Computed values

When the (001) surface plane of SrGeSe$_3$ (C2/m) (18.8 Å film) is calculated with PBEsol, the valence band maximum below the vacuum level is 4.97 eV.
We ran HISS on a sheet of CrGaSe3 (P21/m) (1 layer) and found that its valence band maximum below the vacuum level is 6.26 eV.
We ran HSE06 on the (10$\bar{1}$0) surface plane of MgZn$_2$F$_6$ (P$\bar{3}$1m) (13.3 Å film) and found that its valence band maximum below the vacuum level is 9.29 eV.
We ran HISS+SOC on a two-dimensional (2D) nanosheet of Ag$_2$TeI$_6$ (P$\bar{3}$1m) (2 layers) and found that its valence band maximum below the vacuum level is 6.57 eV.
We ran LDA on the (11$\bar{2}$0) surface plane of PbSnSSe (R3m) (8.4 Å film) (remark: doubtful: the cells may differ in a second way, such as a distortion that only some of them made, so their differences needn't come from the stated change) and found that its valence band maximum below the vacuum level is 4.48 eV.
When the (100) surface plane of tetragonal potassium tetrahydridoborate (9.3 Å film) is calculated with PBEsol+D3(BJ), the valence band maximum below the vacuum level is 6.40 eV.
When the (110) surface plane of YHOSe (P2$_1$/m) (12.5 Å film) is calculated with HSE06, the valence band maximum below the vacuum level is 4.25 eV.
We ran PBEsol on the (110) surface of Ga2AsBi (I-42d) (19.1 Å film) and found that its valence band maximum below the vacuum level is 4.40 eV.
When the (110) surface of Sn4SeTe3 (P2/c) (11.1 Å film) is calculated with HLE17, the valence band maximum below the vacuum level is 5.26 eV.
When the (100) surface plane of Cs$_2$NiBr$_5$ (I4mm) (7.5 Å film) is calculated with HSE06, the valence band maximum below the vacuum level is 6.83 eV.
We ran LDA on the (11$\bar{2}$0) surface plane of KScSeTe (R3m) (4.1 Å film) and found that its valence band maximum below the vacuum level is 5.23 eV.
We ran PBEsol on the (010) surface plane of Ga$_3$Al$_3$Sb$_2$PAs$_3$ (Cm) (6.1 Å film) and found that its valence band maximum below the vacuum level is 5.17 eV.
We ran sX-LDA on the (010) surface plane of tristrontium diarsenide (Immm) (11.9 Å film) and found that its valence band maximum below the vacuum level is 3.34 eV.
We ran vdW-DF3-opt1 on the (110) surface plane of PbSn$_2$SSe$_2$ (I4/mmm) (14.8 Å film) and found that its valence band maximum below the vacuum level is 4.10 eV.
We ran rMGGAC on the (010) surface plane of Cd$_3$O$_2$Cl$_2$ (P2$_1$/c) (10.1 Å film) and found that its valence band maximum below the vacuum level is 6.32 eV.
We ran HSE06 on the (100) surface plane of Ba$_2$TiSe$_4$ (I4/mmm) (12.3 Å film) (remark: doubtful: the cell's symmetry or starting geometry may have kept it from a lower structure) and found that its valence band maximum below the vacuum level is 4.64 eV.
We ran r²SCAN+SOC on Sb substituting for Nb in a sheet of NbOBr2 (1 in 8) and found that its valence band maximum below the vacuum level is 5.66 eV.
We ran HSE06@PBE on the (110) surface plane of anatase-type zirconium(IV) oxide (I4$_1$/amd) (7.1 Å film) and found that its valence band maximum below the vacuum level is 7.11 eV.
When the (001) surface plane of ordered Ga$_{0.2}$Al$_{0.8}$N (Immm) (7.2 Å film) is calculated with HISS, the valence band maximum below the vacuum level is 5.50 eV.
We ran HSEsol on a two-dimensional (2D) nanosheet of nickel(IV) oxide (P6$_3$mc) (2 layers) and found that its valence band maximum below the vacuum level is 9.72 eV.
When the (010) surface plane of In$_2$Ga$_2$As$_3$Sb (Cm) (8.4 Å film) is calculated with r²SCAN, the valence band maximum below the vacuum level is 5.07 eV.
We ran HISS+SOC on the (001) surface plane of Na$_4$UO$_5$ (I4/m) (4.6 Å film) and found that its valence band maximum below the vacuum level is 5.58 eV.
When a two-dimensional (2D) nanosheet of Te$_2$As$_2$Se (R$\bar{3}$m) (2 layers) is calculated with mTASK, the valence band maximum below the vacuum level is 4.54 eV.
We ran r²SCAN+rVV10 on the (010) surface plane of RbSr$_2$TaO$_5$ (Immm) (12.5 Å film) and found that its valence band maximum below the vacuum level is 5.09 eV.